Task: estimate the r²SCAN with HSE06 band edges result for Se on Zn's site in CdZn4Se5 in I-4m2 (site 4e at 0 0 0.2) (remark: further charges may be stable).
Answer: transition level above valence band (+2/+1) 0.20 eV, transition level below conduction band (+2/+1) 1.91 eV, transition level above valence band (+1/0) 0.61 eV, transition level below conduction band (+1/0) 1.50 eV, transition level above valence band (0/-2) 1.82 eV and transition level below conduction band (0/-2) 0.30 eV

Task: estimate the r²SCAN result for a substitutional Si impurity at the Hf site next to a substitutional Nb impurity at the Hf site in monoclinic hafnium(IV) oxide in #14 (remark: some electrons of Si_Hf(-2) may be the host's own).
Answer: binding energy (positive if they attract) (Nb_Hf(-1) + Si_Hf(-2) → Nb_Hf–Si_Hf(-3)) -0.18 eV

Q: What does r²SCAN+rVV10 give for TlAcI in #166?
A: The nearest neighbours (Tl–Tl) is 2.98 Å, the nearest neighbours (Tl–Ac) is 3.28 Å and the nearest neighbours (Ac–I) is 3.43 Å.

Task: estimate the r²SCAN+rVV10 result for Ba2Ni2Ga in #166.
Answer: calculated band gap 0.00 eV

Task: estimate the r²SCAN with HSE06 band edges result for Cd on Ag's site in AgMoO2(PO4) in P21/c (site 4e at 0.37 0.7 0.86) (remark: further charges may be stable).
Answer: unpaired electrons (charge +1) 0.00 and unpaired electrons (charge 0) 1

Q: What does HSE give for interstitial H in Rb2Mg5As4 in Cmcm?
A: The transition level above valence band (+1/-1) is 1.19 eV and the transition level below conduction band (+1/-1) is 0.91 eV.

Q: What does r²SCAN+rVV10 give for ZnInSbF6 in #143?
A: The energy of formation is -2.31 eV per atom.

Q: What does HSE give for the (1 1 -1) BaGe2F6 surface in #15 (terminated by F over F (out of GeF), Ge (out of GeF) and F, from the bulk band edges)?
A: The ionization potential is 7.18 eV.

Task: estimate the r²SCAN result for a neutral Sr vacancy in Ruddlesden–Popper Sr3Ti2O7 in I4/mmm (site 4e at 0 0 0.18, Sr-rich).
Answer: unrelaxed formation energy 10.27 eV

Task: estimate the r²SCAN result for a self-trapped electron in SrLu2O4 in Pnma (remark: no self-trapped carrier was found).
Answer: trapping energy 0.00 eV

Task: estimate the r²SCAN+U result for a neutral missing Ti atom in Ti4O5 in #87 (Ti-rich).
Answer: defect formation energy 1.06 eV

Task: estimate the r²SCAN with HSE06 band edges result for ZnPt3O6 in #65.
Answer: p type limit above valence band -0.96 eV and n type limit below conduction band 0.61 eV

Q: What does r²SCAN give for the (1 0 0) Mg4RhCu surface in #97 (terminated by RhCu over 2 Mg)?
A: The work function is 4.14 eV.

Task: estimate the r²SCAN+rVV10 result for the (0 0 1) Ba2LaGeSe5 surface in #36 (terminated by Ba over Se and, on the other side, terminated by Se over Ba).
Answer: mean surface energy 0.65 J/m² and mean tensile surface stress averaged over directions 0.1 N/m

Task: estimate the r²SCAN+rVV10 with HSE06 band edges result for Se vacancy in Zn4TeSe3 in P-43m.
Answer: transition level above valence band (+2/0) 1.02 eV, transition level below conduction band (+2/0) 1.11 eV, transition level above valence band (0/-2) 1.72 eV and transition level below conduction band (0/-2) 0.40 eV

Q: What does r²SCAN with HSE06 band edges give for O vacancy in Ag2W2O7 in P-1 (site 2i at 0.17 0.51 0.7, in equilibrium with the phases into which the crystal would decompose) (remark: further charges may be stable)?
A: The formation energy with Fermi level at valence band top (charge +2) is -0.37 eV, the formation energy with Fermi level at valence band top (charge +1) is 1.66 eV and the formation energy with Fermi level at valence band top (charge 0) is 3.46 eV.